Formula	System	Theory	Remark	Energy change on going from the flat-lying to the heaped or upright form [eV]
3-atom Mn cluster on TiN(111) capped by 1 ML F occupying the N sites of the following layer	before reaction with the surface	r2SCAN+rVV10	this method missed its lab check; rests on an intact structure that is metastable against reacting with the surface; its magnetic state differs between methods; an idealized termination	-0.17
cluster of 6 tin atoms on the tungsten (110) surface with half a monolayer of oxygen ordered (2×1) in threefold hollow sites	before reaction with the surface	PBEsol	the same calculation in r2SCAN+rVV10 missed its lab check; the flat form isn't level	0.70
Ni4 cluster adsorbed on clean GaN(10-10)	before reaction with the surface	r2SCAN+rVV10	this method missed its lab check	0.70
Au6 cluster adsorbed on clean RuAl(110)	before reaction with the surface	RPBE	the same calculation in r2SCAN+rVV10 missed its lab check; a larger cell may hold a lower, longer shape	0.18
a 2-atom Fe cluster on bare GaAs(110)	unreacted with the surface	rev-vdW-DF2	the same calculation in r2SCAN+rVV10 missed its lab check; an atom lies within the surface; rests on an intact structure that is metastable against reacting with the surface; the flat form isn't level	0.14
4-atom Nb cluster on the clean buckled-dimer Ge(100)-p(2×2) surface	before reaction with the surface	HSE06+D3(BJ)//r2SCAN+rVV10	the same calculation in r2SCAN+rVV10 missed its lab check; an atom lies within the surface; may include a change of the surface itself; the flat form isn't level	1.38
Sb_2/β-Si3N4(0001) (bare surface)	before reaction with the surface	PBEsol	the same calculation in r2SCAN+rVV10 missed its lab check; the surface is metastable, as it has a lower form	3.17
Sb2 cluster adsorbed on clean InP(110)	before reaction with the surface	r2SCAN+rVV10	this method missed its lab check	0.95
supported Nb_4 cluster on a single layer of MoTe2	before reaction with the surface	HSE06+D3(BJ)//r2SCAN+rVV10	the same calculation in r2SCAN+rVV10 missed its lab check; the program warned about an electronic state	-0.69
a 4-atom Rh cluster on α-cristobalite SiO2(101) with 4.9 NH2 per nm²	unreacted with the surface	r2SCAN+rVV10	this method missed its lab check; may include a change of the surface itself; rests on an intact structure that is metastable against reacting with the surface; the surface is metastable, as it has a lower form; the flat form isn't level	-0.57
supported Bi_4 cluster on θ-TaN(0001) terminated by a complete NH layer at the next N positions	before reaction with the surface	r2SCAN+rVV10	this method missed its lab check; the program warned about an electronic state; the slab's magnetism may be an artefact; an idealized termination	-1.35
5-atom zinc cluster on the (111) surface of rhodium	before reaction with the surface	RPBE	the same calculation in r2SCAN+rVV10 missed its lab check; a larger cell may hold a lower, longer shape	0.54